compound  system  method  remark  log10 of the reaction probability per collision from the gas (300 °C, if the layer doesn't block it)
reaction Ru(acac)2(CO)2* → Ru(acac)(CO)2* + acac* on Ru(0001) precovered with 5.7 NH per nm²  1.59 nm² cell, acac: acetylacetonate  harmonic transition-state theory on rev-vdW-DF2  this method missed its lab check on clean surfaces' barriers; any barrier to entering the layer is left out; DFT didn't follow the whole path; may be too fast, as any rise to the separated fragments isn't counted  0.0
BH3* → BH2* + H* on Mo(110) precovered with 10.7 F/nm²  cell cross-section 1.12 nm^2  harmonic transition-state theory on rev-vdW-DF2  this method missed its lab check on clean surfaces' barriers; the layer has a lower arrangement that the search missed; the layer rearranges into a higher form than its reference, and a lower one may exist; any barrier to entering the layer is left out  0.0